First-principles data

rev-vdW-DF2 predicts that Si2H6 adsorbed on Rh(111) precovered with 2.5 Me-amd per nm² (1.57 nm² cell, Me-amd: N,N'-dimethylacetamidinate) (remark: it may split as it lands) has a Si–H bond length in the adsorbate of 1.49 Å and a d_Si–Si of the adsorbed species of 2.35 Å.
rev-vdW-DF2 gives SiH₃Cl on the Si-terminated tetragonal MoSi₂(112) surface at an initial Cl coverage of 8.1 atoms/nm² (slab cell with a surface area of 1.24 nm²) (remark: the surface itself rearranges; the layer has a lower arrangement that the search missed; may include a further rebuilding of the surface) a Si–H bond length in the adsorbate of 1.49 Å and a Si–Cl bond length in the adsorbate of 2.07 Å.
rev-vdW-DF2 gives CH₃O-precovered (7.8 nm⁻²), Si-terminated NbSi₂(101̄2) with adsorbed SiH₃Cl (slab cell with a surface area of 1.53 nm²) (remark: the surface itself rearranges; an adsorbed state may be short-lived; it may split as it lands) a Si–H bond length in the adsorbate of 1.49 Å and a Si–Cl bond length in the adsorbate of 2.07 Å.